DFT results

Co₃Fe₄Ni in Cmmm (-1.5% biaxial strain in the (001) plane) was studied in DFT (PBE), where its density of states within about 0.2 eV of the Fermi energy equals 1.024 states/eV per atom, its spin polarization around the Fermi energy equals -72.53 % and its largest atomic spin magnetic moment equals 2.663 Bohr magnetons.